Simulation summary

According to r2SCAN, antipolar orthorhombic (Pbca) ZrO2 with Ge on 3.12% of the cation sites and uncompensated vacancies on 3.12% of the O sites (stress-free, one quasi-random Zr31GeO62 cell) (remark: not checked against measurements) has an E − E_Pca2_1 of 3.2 meV per formula unit.
At the DD-PBE0 on HSE06 geometries level, Ge on Si's site next to interstitial Cr in diamond cubic Si (space group Fd-3m) (charge +1, spin 5/2, about C2v symmetry, nucleus: Cr with 9 Si at 2.47 to 2.76 Å and 1 Ge at 2.78 Å, part of the defect and with the most spin) shows a net unpaired spin inside the atomic Voronoi polyhedron of 3.706 electrons.
At the harmonic transition-state theory on r²SCAN+rVV10//rev-vdW-DF2 level, the splitting of adsorbed Al(CH₃)₂Cl into adsorbed Al(CH₃)₂ and one chlorine adatom on the Al-terminated (001) face of theta-phase CuAl₂ precovered with nitrogen at an areal density of 10.9 atoms/nm² (1.46 nm² cell) (remark: the same calculation in rev-vdW-DF2 missed its lab check on clean surfaces' barriers; the surface itself rearranges; may include a further rebuilding of the surface) shows a lg(k_fwd/s⁻¹) at 200 °C of 3.0, a lg(k_fwd/s⁻¹) at 300 °C of 4.8, a lg(k_fwd/s⁻¹) at 400 °C of 6.1 and a base-10 logarithm of the per-site reverse rate constant in s⁻¹ at 300 °C and unit coverages of 12.3.
According to r²SCAN+rVV10, one Li atom on free-standing monolayer 1T-HfS2 with one S vacancy in the upper face (where it lands from above) has a QTAIM charge of Li of 0.90 e, a distance of closest approach between Li and S atoms of 2.42 Å and a distance of closest approach between Li and Hf atoms of 3.25 Å.